Task: estimate the PBE result for VTi2HfO8 in Pmmm, no. 47 (remark: doubtful).
Answer: DOS near EF (about ±0.4 eV) 0.246 states/eV per atom and near-EF spin polarization 94.53 %

Task: estimate the PBE result for V2TiHfS8 in Cmm2, no. 35.
Answer: DOS near EF (about ±0.4 eV) 0.488 states/eV per atom, near-EF spin polarization 63.16 % and largest local magnetic moment (spin contribution) 1.070 μB

Q: What does optB88-vdW give for GePtS2Se2 in P3m1, no. 156 (+1.5% biaxial strain in the (0001) plane) (remark: doubtful: the average over energy may be far from the value at the Fermi level itself, and can even change the other way)?
A: The DOS near EF (about ±0.4 eV) is 0.191 states/eV per atom.

Task: estimate the PBE result for Mn5CdS6 in C2/m, no. 12 (remark: not the ground state).
Answer: DOS near EF (about ±0.4 eV) 0.547 states/eV per atom, near-EF spin polarization 13.32 % and largest local magnetic moment (spin contribution) 4.032 μB

Q: What does PBEsol give for Fe2PtNi9 in P4/mmm (+3% biaxial strain in the (001) plane, other dimensions held)?
A: The DOS near EF (about ±0.4 eV) is 1.081 states/eV per atom, the near-EF spin polarization is -56.74 %, the largest local magnetic moment (spin contribution) is 2.910 μB, the E(ε) − E(0) is 27.06 meV atom⁻¹ and the average in-plane stress (tensile positive) is 12.77 GPa.

Task: estimate the PBEsol result for Ti3Mo3C4Si2 in P3m1 (+1.6% biaxial strain in the (0001) plane).
Answer: DOS near EF (about ±0.4 eV) 0.495 states/eV per atom, E(ε) − E(0) 5.584 meV atom⁻¹ and average in-plane stress (tensile positive) 5.090 GPa

Q: What does PBEsol give for Re3O4 in R-3m, no. 166?
A: The DOS near EF (about ±0.4 eV) is 0.456 states/eV per atom.

Q: What does PBEsol give for NiCoFe2 in P4/mmm, no. 123 (+4.5% shear strain between [001] and [100]) (remark: doubtful)?
A: The DOS near EF (about ±0.4 eV) is 1.076 states/eV per atom, the near-EF spin polarization is -68.20 % and the E(ε) − E(0) is 7.934 meV atom⁻¹.

Task: estimate the r²SCAN+rVV10 result for Pd3Hf in R-3m, no. 166 (on the lattice of HfNi3).
Answer: DOS near EF (about ±0.4 eV) 0.170 states/eV per atom

Task: estimate the AM05 result for ordered Ni2Ge0.75Si0.25 in Pmm2, no. 25.
Answer: DOS near EF (about ±0.4 eV) 0.557 states/eV per atom

Task: estimate the PBEsol result for Au3Fe3O8 in R32, no. 155 (-3% biaxial strain in the (0001) plane).
Answer: DOS near EF (about ±0.4 eV) 0.584 states/eV per atom, near-EF spin polarization -58.06 % and largest local magnetic moment (spin contribution) 2.403 μB

Q: What does r2SCAN give for NbTa6C7 in Immm, no. 71 (-2% biaxial strain in the (010) plane)?
A: The DOS near EF (about ±0.4 eV) is 0.294 states/eV per atom and the average in-plane stress (tensile positive) is -19.47 GPa.